Within PET-OMat-S (machine-learned potential), GaInAsSb [Pmm2] (uniaxially strained by -1% along [010]) is found to have a volume of 30 A^3/atom. Within DFT (PBE), SnO2 [Fd-3m] is found to have a softest optical mode frequency at q = 0 (negative if unstable) of -127.7 cm^-1, an average high-frequency dielectric constant of 2.778, a static refractive index n(0) averaged over directions of 1.667 and a birefringence Δn (n<sub>e</sub> − n<sub>o</sub>) of 0.000. When SnO2 (cassiterite, P42/mnm) is measured, the refractive index is 2.029 (single crystal, at 589 nm, mean of principal indices) and the size of the birefringence is 0.096 (at 589 nm, mean value, natural mineral). When SnO2 (rutile, P42/mnm) is measured, the electronic permittivity is 4. the zirconium platinum silicide ZrPtSi [Pnma] (+3% (001) biaxial strain) was studied in r²SCAN+D3(BJ), where its softest optical mode frequency at q = 0 (negative if unstable) equals 70.04 cm^-1. the copper gallium aluminum oxide Cu<sub>2</sub>GaAlO<sub>4</sub> [P-3m1] was studied in DFT (PBEsol), where its average electron effective mass equals 0.54 m_0. Within PET-MAD-S 1.6+D3(BJ) (machine-learned potential), Ga4TeSe2S [P3m1] (-4.5% biaxial strain in the (0001) plane) is found to have a strain energy per atom of 40.34 meV per atom and a direction-averaged in-plane stress σ<sub>ip</sub> (positive for tension) of -6.187 GPa. B<sub>2</sub>AlSb<sub>3</sub> [Imm2] was studied in DFT (PBE) (remark: doubtful: the gap is so narrow that the bands may be inverted), where its hole conductivity effective mass (directional harmonic mean) equals 0.177 m_0. the calcium platinum phosphide CaPt<sub>2</sub>P<sub>2</sub> [I4/mmm] was studied in optB88-vdW, where its DOS within ~0.2 eV of E<sub>F</sub> equals 0.378 states/eV per atom. Within DFT (PBE), Li<sub>3</sub>PS<sub>4</sub> [I-42m] (under 5 GPa pressure) (remark: without LO-TO splitting) is found to have a top zone-centre optical mode of 544 cm^-1. Within hybrid DFT (HSE06), the scandium indium oxide ScInO<sub>3</sub> [P6<sub>3</sub>/mmc] (in the unit cell of ScGaO<sub>3</sub>) is found to have a calculated band-gap energy of 4.3 eV. Eu2SeTe [R-3m] (-0.8% biaxial strain in the (0001) plane) was studied in DFT (PBE), where its Fermi-surface average of v<sub>F</sub> equals 1.438 10⁵ m/s, its highest spin magnetic moment among all atomic sites equals 6.603 μB, its strain energy per atom equals 1.078 meV per atom and its direction-averaged in-plane stress σ<sub>ip</sub> (positive for tension) equals -0.560 GPa. TiIr2PtSi4 [Pm] was studied in DFT (PBEsol), where its crystallographic density D<sub>x</sub> equals 10.34 g/cm³, its avg. NN distance r<sub>NN</sub> equals 2.413 Å, its length of lattice vector a equals 5.559 Å, its cell length b equals 3.760 Å, its unit-cell parameter c equals 5.827 Å and its conventional unit cell angle β equals 102.8 deg. Within DFT (r2SCAN), the thallium manganese fluoride Tl<sub>3</sub>Mn<sub>2</sub>F<sub>7</sub> [I4/mmm] is found to have a highest spin magnetic moment among all atomic sites of 4.590 μB. Ta2O5 [C2/m] (-0.5% biaxial strain in the (001) plane) was studied in DFT (LDA), where its length of lattice vector a equals 7.039 Å, its cell length b equals 7.508 Å, its unit-cell parameter c equals 3.791 Å, its crystallographic density D<sub>x</sub> equals 8.022 g/cm³, its avg. NN distance r<sub>NN</sub> equals 1.908 Å and its distance from tantalum to the closest atom in its first coordination shell equals 1.887 Å. Experimentally, unstrained Ta2O5 (β (orthorhombic)) has a density of 8.18 g/cm³ (296 K). Within DFT (PBE), diamond (C) (-0.75% (111) biaxial strain) is found to have an ε(0) of 6. As measured, unstrained C (diamond, Fd-3m) has a static permittivity of 5.7 (CVD). InGa<sub>3</sub>TeSe<sub>3</sub> [P3m1] was studied in MACE-MPA-0+D3(BJ) (machine-learned potential), where its softest optical mode frequency at q = 0 (negative if unstable) equals 20.32 cm^-1. Within SCAN, the titanium cobalt silicide TiCoSi [P-62m] (-1.5% (0001) biaxial strain) is found to have a calculated band-gap energy of 0.0 eV.